r2SCAN+D3(BJ) predicts that PtSSe [#10] (P2/m ordering, 67% unlike pairs) has a volume of 20.5 Å³ per atom.